Simulation summary

Task: estimate the HISS result for the (110) facet of Sr<sub>2</sub>Ru<sub>3</sub>O<sub>8</sub> [C2/m] (slab thickness = 5.4 Å).
Answer: maximum local spin moment 1.404 μB

Task: estimate the DFT (PBEsol) result for Zn substituting for Ge in BaMg2AgGe [I4mm] (1 in 5).
Answer: electronic DOS in a window of about ±0.4 eV centered on the Fermi energy 0.518 states/eV per atom

Q: What does DFT (PBEsol) give for the (110) facet of Ni<sub>3</sub>B [I-4] (slab thickness = 11.8 Å)?
A: The vacuum work function is 5.08 eV.

Q: What does PET-OMat-S (machine-learned potential) give for Ni<sub>6</sub>Co<sub>5</sub>Pt [Pm]?
A: The K<sub>0</sub> is 189 GPa.

Task: estimate the HSE06 hybrid DFT result for the (010) facet of HgTl<sub>2</sub>SnI<sub>4</sub> [C2/m] (slab thickness = 11.6 Å).
Answer: calculated E<sub>g</sub> (direct) 2.417 eV

Q: What does MACE-MPA-0 (machine-learned potential) give for Y<sub>3</sub>GaSe<sub>6</sub> [Cmc2<sub>1</sub>]?
A: The K<sub>0</sub> is 49 GPa.

Task: estimate the DFT (PBEsol) result for a vanadium-for-silver substitution in chalcopyrite AgAlSe<sub>2</sub> [I-42d] (V doping level: 25%).
Answer: net magnetic moment of the simulation cell (spin only) 3.958 μB and maximum local spin moment 2.774 μB

Task: estimate the DFT-LDA result for the (001) facet of Cs<sub>2</sub>IrOCl<sub>5</sub> [Cmcm] (slab thickness = 4.3 Å).
Answer: E<sub>vac</sub> − E<sub>CBM</sub> 5.14 eV